First-principles data

r2SCAN on HSE06 geometries run on alpha-aluminium oxide (R-3c), Si_Al–Ca_Al, charge +1, spin 1/2, about C1 symmetry, nucleus: Al with 6 O at 1.80 to 2.01 Å, 2.0 Å from the atom with the most spin (remark: the isotropic part lacks core polarization) finished: isotropic ²⁷Al hyperfine coupling a = -12.8 MHz, axial ²⁷Al hyperfine coupling b (A∥ = a + 2b) = 0.59 MHz
r2SCAN on HSE06 geometries run on aluminum nitride (AlN), H_i–Ga_Al, charge 0, spin 1/2, about Cs symmetry, nucleus: Al with 4 N at 1.88 to 1.90 Å, 3.97 Å from the atom with the most spin, mean of 2 alike (remark: this charge is never the stable one; the isotropic part lacks core polarization) finished: isotropic ²⁷Al hyperfine coupling a = 26.3 MHz, axial ²⁷Al hyperfine coupling b (A∥ = a + 2b) = 2.72 MHz